- a-SiO$_{2}$ slab with 4.1 surface OH per nm², reaction [C6H4N3]* + MoO2Cl2 → Cl* + [C6H4N3]MoO2Cl at a full inhibitor layer of benzotriazole (bound by benzotriazole + OH* → C6H4N3* + H2O; 2.1 per nm²), less one molecule per cell,, 1.45 nm² cell, gas at 10 Pa: transition-state theory on ωB97M-V//r2SCAN+rVV10 (remark: not checked against measurements; an unconfirmed saddle; one patch of a glass that a learned potential made; the reference layer relaxed to a lower form; the separated products may be too high; the slab has a lower form; with estimated vibrations) lg(r$_{net}$ / s⁻¹) per site, competing pathways excluded, T = 250 °C -6.3, lg(r$_{net}$ / s⁻¹) per site, competing pathways excluded, T = 400 °C -5.0, lg(r$_{net}$ / s⁻¹) per site, competing pathways excluded, T = 550 °C -4.1